Computed values

HISS predicts that Ga₆P₄AsSb (space group #156) (on the lattice of In6P4AsSb) has a calculated band gap of 0.00 eV. PBEsol gives Ag₂HgSnTe₄ (space group #121) (remark: without LO-TO splitting) a maximum zone-center phonon frequency (no LO-TO splitting) of 178 cm^-1. PET-OMat-S (machine-learned potential) gives SrMgRh2Ge2 (space group P-3m1) an incompressibility of 75 GPa. GW (G0W0@HSE06) gives B₃P₂Sb (space group #156) a calculated band gap of 0.76 eV. HSE06 predicts that GaAlAs₂ (space group #156) (+1% biaxial strain in the (0001) plane) has a calculated lowest direct band-gap energy E_dir of 1.457 eV. PBEsol predicts that BeAg₂GeTe₄ (space group #121) has an average volume per atom of 28.0 Å³/atom. In experiments on CuInSe2 (I-42d), the thermal conductivity is 3.7 W/(m K) (298 K). r2SCAN gives CuInSe₂ (space group #156) (remark: doubtful: two programs disagree under PBEsol) a c-axis component of the lattice thermal conductivity tensor at 300 K of 2.148 W/mK. SevenNet-l3i5 (machine-learned potential) gives FeCuN (space group #129) (at 8 GPa) (remark: without LO-TO splitting) a maximum zone-center phonon frequency (no LO-TO splitting) of 666 cm^-1. DD-r2SCANH gives CaMg5P4 (space group P-3m1) (+2.4% biaxial strain in the (0001) plane) a calculated band gap of 2.09 eV. PET-MAD-S 1.6 (machine-learned potential) predicts that MgZn₂S₂Se (space group #119) has a single-crystal elastic constant C44 of 38.16 GPa, a Voigt-Reuss-Hill Poisson ratio ν_VRH of 0.312, a polycrystalline longitudinal elastic wave velocity v_l of 5.170 km/s, a transverse elastic wave velocity in the polycrystal of 2.700 km/s and a Θ_D (elastic) of 322.8 K. r2SCAN-L predicts that ScNiCuZn (space group #216) has an E_form of -0.31 eV atom⁻¹. DD-r2SCANH gives Ba₂SrO₃ (space group #71) (+1.5% uniaxial strain along [010]) a calculated lowest direct band-gap energy E_dir of 4.765 eV.